Crystal & Symmetry & System & Method & Remark & Result & experiment \\
\hline
Ag3BiSe4 & C2/m & (100) surface & r2SCAN & - & surface energy 0.4 J/m2 & - \\
Fe$_4$Ni$_5$ & No. 123 & - & r2SCAN & - & maximum atomic magnetic moment μ$_{max}$ 3.04 Bohr magnetons; magnetization 1.77 T; Fermi-level spin polarization magnitude 45 %; energy gain of the FM state over the most stable alternative spin configuration 105 meV per magnetic atom & - \\
TaBe$_{12}$ & No. 139 & - & r2SCAN & - & crystal density 4.29 g/cm3; decomposition energy (negative if stable) -8 meV/atom; cohesive energy per atom 4.27 eV per atom; DOS at the Fermi level 0.19 per eV per atom & density = 4.1 g/cm³ \\
niobium triselenide (NbSe$_3$) & No. 11 & (10$\bar{2}$) face & r2SCAN+rVV10 & perhaps lowered by a distortion & surface energy 0.3 J/m2 & - \\